Simulation summary

| formula | symmetry | method | elastic shear modulus [GPa] | Young's modulus [GPa] | Poisson's ratio (μ) | crystal density [g cm⁻³] | bulk modulus [GPa] | universal anisotropy index A^U |
|---|---|---|---|---|---|---|---|---|
| NbFe4Au | F-43m | r2SCAN | 77.7 | 201 | 0.29 | 10.5 | 162 | 0.97 |